Computed values

| compound | symmetry | functional | longitudinal speed of sound in a polycrystal [km/s] | transverse speed of sound in a polycrystal [km/s] | elastic Debye temperature [K] |
|---|---|---|---|---|---|
| ordered Ru<sub>2</sub>NiAl<sub>0.5</sub>Ga<sub>2.5</sub> | I4mm | DFT (PBEsol) | 5.867 | 3.132 | 444.4 |